[PET-OMat-S (machine-learned potential)] In3GaP4O16 in #5: polycrystalline shear modulus in the Voigt-Reuss-Hill approximation = 45.78 GPa, modulus of elasticity (Hill average) = 125.8 GPa, Poisson's ratio (Hill) = 0.374, polycrystalline P-wave velocity = 6.389 km/s, transverse acoustic velocity v_T in polycrystalline form = 2.863 km/s, Debye temperature derived from elastic moduli = 448.7 K
[MACE-MPA-0 (machine-learned potential)] Co4Cu3 in #139: polycrystalline shear modulus in the Voigt-Reuss-Hill approximation = 72.72 GPa, modulus of elasticity (Hill average) = 188.1 GPa, elastic tensor component C11 = 271.6 GPa, elastic tensor component C12 = 70.76 GPa, elastic tensor component C13 = 121.2 GPa, elastic tensor component C33 = 197.8 GPa
[MACE-MPA-0 (machine-learned potential)] MgSn5Te6 in C2/m: polycrystalline shear modulus in the Voigt-Reuss-Hill approximation = 20.09 GPa, modulus of elasticity (Hill average) = 50.84 GPa, Poisson's ratio (Hill) = 0.266, polycrystalline P-wave velocity = 3.237 km/s, transverse acoustic velocity v_T in polycrystalline form = 1.829 km/s, Debye temperature derived from elastic moduli = 191.0 K
[PET-OMat-S+D3(BJ) (machine-learned potential)] Ba2Na4Sn2SeS5Te2 in #8: polycrystalline shear modulus in the Voigt-Reuss-Hill approximation = 15.23 GPa, modulus of elasticity (Hill average) = 38.64 GPa, Poisson's ratio (Hill) = 0.268, polycrystalline P-wave velocity = 3.385 km/s, transverse acoustic velocity v_T in polycrystalline form = 1.904 km/s, Debye temperature derived from elastic moduli = 209.9 K
[PET-MAD-S 1.6 (machine-learned potential)] NbZn2Al in P4/mmm: polycrystalline shear modulus in the Voigt-Reuss-Hill approximation = 74.20 GPa, modulus of elasticity (Hill average) = 186.4 GPa, elastic tensor component C11 = 189.9 GPa, elastic tensor component C12 = 96.61 GPa, elastic tensor component C13 = 94.94 GPa, elastic tensor component C33 = 193.4 GPa
[MACE-MPA-0+D3(BJ) (machine-learned potential)] BaSr2SnO in P4/mmm: polycrystalline shear modulus in the Voigt-Reuss-Hill approximation = 34.17 GPa, modulus of elasticity (Hill average) = 82.60 GPa, elastic tensor component C11 = 86.34 GPa, elastic tensor component C12 = 32.33 GPa, elastic tensor component C13 = 23.61 GPa, elastic tensor component C33 = 93.43 GPa
[EAM (force field)] Ag2Cu4Pt in #44: polycrystalline shear modulus in the Voigt-Reuss-Hill approximation = 20.12 GPa, modulus of elasticity (Hill average) = 57.00 GPa, Poisson's ratio (Hill) = 0.416, polycrystalline P-wave velocity = 3.514 km/s, transverse acoustic velocity v_T in polycrystalline form = 1.330 km/s, Debye temperature derived from elastic moduli = 187.0 K
[rVV10] C6H12P2O8 in P-1: polycrystalline shear modulus in the Voigt-Reuss-Hill approximation = 6.96 GPa, modulus of elasticity (Hill average) = 17.97 GPa, Poisson's ratio (Hill) = 0.292
[PET-OMat-S (machine-learned potential)] Fe2Sn in #164: polycrystalline shear modulus in the Voigt-Reuss-Hill approximation = 33.89 GPa, modulus of elasticity (Hill average) = 91.78 GPa, elastic tensor component C11 = 187.8 GPa, elastic tensor component C12 = 62.98 GPa, elastic tensor component C13 = 66.80 GPa, elastic tensor component C33 = 173.8 GPa
[EAM (force field)] Mo4Co3Pt3 in P3m1: polycrystalline shear modulus in the Voigt-Reuss-Hill approximation = 40.90 GPa, modulus of elasticity (Hill average) = 113.9 GPa, elastic tensor component C11 = 246.3 GPa, elastic tensor component C12 = 176.9 GPa, elastic tensor component C13 = 123.4 GPa, elastic tensor component C33 = 256.3 GPa
[SevenNet-0 (machine-learned potential)] NbMn8Co3 in #156: polycrystalline shear modulus in the Voigt-Reuss-Hill approximation = 45.71 GPa, modulus of elasticity (Hill average) = 124.9 GPa, elastic tensor component C11 = 235.4 GPa, elastic tensor component C12 = 113.1 GPa, elastic tensor component C13 = 109.4 GPa, elastic tensor component C33 = 266.8 GPa
[PET-OMat-S (machine-learned potential)] Mn5MoSi2 in #115: polycrystalline shear modulus in the Voigt-Reuss-Hill approximation = 113.7 GPa, modulus of elasticity (Hill average) = 289.0 GPa, elastic tensor component C11 = 365.4 GPa, elastic tensor component C12 = 130.3 GPa, elastic tensor component C13 = 138.3 GPa, elastic tensor component C33 = 346.3 GPa
[MACE-MPA-0 (machine-learned potential)] NdNi2Al5 in #71: polycrystalline shear modulus in the Voigt-Reuss-Hill approximation = 58.27 GPa, modulus of elasticity (Hill average) = 145.9 GPa, Poisson's ratio (Hill) = 0.252, polycrystalline P-wave velocity = 5.999 km/s, transverse acoustic velocity v_T in polycrystalline form = 3.455 km/s, Debye temperature derived from elastic moduli = 445.4 K
[GGA-PBEsol] EuMgBi2 in #139: polycrystalline shear modulus in the Voigt-Reuss-Hill approximation = 26.23 GPa, modulus of elasticity (Hill average) = 64.11 GPa, elastic tensor component C11 = 80.66 GPa, elastic tensor component C12 = 33.23 GPa, elastic tensor component C13 = 23.63 GPa, elastic tensor component C33 = 43.90 GPa
[PET-OMat-S (machine-learned potential)] Co2Ir6Ni in #69: polycrystalline shear modulus in the Voigt-Reuss-Hill approximation = 167.8 GPa, modulus of elasticity (Hill average) = 416.5 GPa, Poisson's ratio (Hill) = 0.241, polycrystalline P-wave velocity = 5.173 km/s, transverse acoustic velocity v_T in polycrystalline form = 3.023 km/s, Debye temperature derived from elastic moduli = 420.6 K
[MACE-MPA-0 (machine-learned potential)] ZnSnCl6 in #149: polycrystalline shear modulus in the Voigt-Reuss-Hill approximation = 11.90 GPa, modulus of elasticity (Hill average) = 31.58 GPa, elastic tensor component C11 = 48.71 GPa, elastic tensor component C12 = 22.04 GPa, elastic tensor component C13 = 17.26 GPa, elastic tensor component C33 = 63.53 GPa